Simulation summary

According to rev-vdW-DF2, one K atom on free-standing monolayer 1H-TaS2 with one Ta vacancy (at the transition state for passing through) has an energy required to deform the sheet of 1.05 eV.

According to DD-r2SCAN, a defect pair of substitutional Sn and H in an interstitial position in Si (total magnetic moment 0 μB for q = +1 and 1 μB for q = 0, metastable configuration at q = 0) (remark: one charge is never the lowest (negative U); from an extrapolated curve; such barriers missed their lab check, and real ones can be far lower) has a height of the crossing point above the initial-state minimum in the configuration coordinate diagram, electron capture at q = +1 of 0.10 eV.

At the CCSD(T)//PBE0-D3(BJ) level, the gas-phase reaction Ge(NCO)4 → Ge(NCO)3 + NCO (remark: not checked against measurements) shows an enthalpy of bond dissociation at 298 K of 409.5 kJ/mol.

According to B2GP-PLYP-D3(BJ)//ωB97X-D3(BJ), the gas-phase dissociation Ir(acac)(CO)2 → Ir(acac)(CO) + CO (acac: acetylacetonato) (remark: not checked against measurements) has a D_0 of 3.17 eV.

At the r2SCAN+rVV10 level, one HCl molecule in hydrogenated a-C containing 36 atom % H (C₉₆H₅₄ supercell) (guest stationary in the most stable position of one cell, its centre 2.35 Å from the nearest atom of the empty glass, nearest guest–host pair H–H at 2.25 Å) (remark: the glass is a bond-switching model; for the intact gas, which may also react with the glass) shows an atoms-in-molecules (AIM) net molecular charge of -0.05 e, a guest molecule bond length of 1.317 angstrom, a greatest distance moved by any atom of the glass of 0.23 angstrom and a glass deformation energy E_def of 0.05 eV.

At the DFT-r2SCAN level, an O atom (bonded to 1 In, 1 Ga and 2 Zn; 3.82 Å from the defect) at interstitial H (charge -1; as a hydroxyl; nearest metals In at 2.4 Å, Zn at 2.5 Å, Ga at 2.6 Å, Zn at 2.9 Å and In at 3.0 Å) in non-crystalline InGaZnO₄ (remark: not checked against measurements; a learned potential made the glass; the structure isn't a minimum in HSE06; it may ionize in a larger cell; metals trap two of the electrons, and in HSE06 such forms are almost never as stable as charge +1; without the cell's charged background, about 0.2 eV higher per unit of positive charge; with the core hole its sign may differ) shows an initial-state O 1s core-level binding energy shift relative to the O average in the defect-free film of 0.87 eV and a defect-induced initial-state shift in the O 1s binding energy of the same atom of 0.51 eV.

At the optB88-vdW//PBE0-D3(BJ) level, the gas-phase reaction SiH2I2 → SiHI + HI (remark: the same calculation in ωB97M-V missed its lab check on main-group barriers; the saddle lies below the separated products) shows an activation enthalpy at 298 K (one step) of 221.1 kJ/mol.

According to DFT-r2SCAN, vacancy-assisted diffusion of substitutional N on O sites in monoclinic HfO₂ (path: the lowest for long-range travel along one line, charge -1) (remark: not checked against measurements) has an Em of 3.25 eV.

At the DFT-r2SCAN level, Cl on the Sc sublattice at the Σ3 (112)[1-10] symmetric tilt GB of Cu3Au-structured Al₃Sc (substitutional at a Sc site 1.9 Å from the GB plane, one solute per 1.64 nm²) (remark: not checked against measurements; the solute relaxes over 1 Å off that site) shows a solute segregation energy, referenced to a substitutional site in bulk Al₃Sc (negative values favour segregation) of -0.17 eV.

According to DD-r2SCAN, Sn on Si's site next to a vacancy of O in α-quartz SiO2 in P3221 (net spin 0 μB at charge 0 and 1 μB at charge -1) (remark: such values missed their lab check) has an emission linewidth at 0 K for hole capture by the -1 charge state of 0.60 eV.

According to rev-vdW-DF2, solid Sn(PMe3)2Cl4 (crystal of discrete molecules packed in P21/c, 2 f.u. in the primitive cell) has an average tin–chlorine bond length of 2.512 angstrom, an average tin–phosphorus bond length of 2.593 angstrom, a minimum intermolecular Cl–H distance of 2.70 angstrom, a minimum intermolecular C–H distance of 2.78 angstrom and a shortest H···H contact between neighboring molecules of 2.39 angstrom.

At the DFT-r2SCAN level, a Si dangling bond (backed by three Si, a model of the Pb1 centre) with added SH near the interface of Si(001)/SiO₂ interface (distance from interface 2 into the Si: 0.7 Å) (remark: one site in one model; the site was built around H, so may be tight; a lower structure may be missing; not checked against measurements) shows a SH binding energy (positive = bound) vs. the free radical, charge state 0 before and after of 2.81 eV, a binding energy (positive if bound) relative to a free SH radical (Fermi level at the VBM of Si) of 2.81 eV, a binding energy (positive if bound) relative to a free SH radical (Fermi level at mid-gap of Si) of 2.81 eV and a binding energy (positive if bound) relative to a free SH radical (Fermi level at the CBM of Si) of 2.74 eV.